Computed values

fluorinated α-Al2O3(0001) with 5.1 terminal F and 5.1 bridging F per nm², recoil ejection of Al from the surface, Al given momentum along the outward surface normal, 5 Al-O and 1 Al-F bonds to the rest of the surface, Δz = 3.24 Å below the highest atom, 1.37 nm² cell, 0 K; r²SCAN molecular dynamics (remark: not checked against measurements; it probably comes clear as an ion, and the cost of making it neutral is counted); residual outward Ek of escaped Al (est., E_recoil = 24.94 eV) 0.75 eV